DFT results

With harmonic phonons (r2SCAN+U, with PBEsol+U's Born charges), we obtain for Cu3Mo2O9 (P-1) a single-axis r.m.s. atomic displacement √⟨u²⟩ of Cu at T = 298 K (r2SCAN with Hubbard U) of 0.101 Å, a centroid of the Cu partial vibrational DOS (r2SCAN+U) of 201 1/cm and a minimum r2SCAN+U frequency over Γ-point optical phonons and cell-doubling zone-boundary phonons of 41 1/cm.